Calculated properties

Formula  Space group  Theory  Remark  Result
monoclinic Y₂ZrO₅ (yttrium zirconium oxide)  C2/c  r2SCAN+rVV10  -  elastic shear modulus 60 GPa; Young's modulus 159 GPa
Ni7Ga  Fm-3m  r²SCAN  -  net magnetic moment μ 0.51 μB per atom
orthorhombic Mg₄Se₃S  Pmm2  r2SCAN+rVV10  -  enthalpy of formation -1.49 eV/atom
orthorhombic intermetallic SmSnBi  Cmcm  r2SCAN+rVV10  4f levels left out  computed Eg 0.00 eV